DFT results

Formula & Symmetry & Theory & Electron effective mass [m₀] \\
\hline
Zn₄Be₂Se₄STe & P1 & r2SCAN meta-GGA & 0.21 \\
GaAgCsFrF₆ & F4̄3m & GGA-PBEsol & 0.41 \\
NaPS₂ & Cc & TASK & 0.93 \\
cesium aluminum telluride CsAlTe₂ & C2/c & GGA-PBEsol & 0.76 \\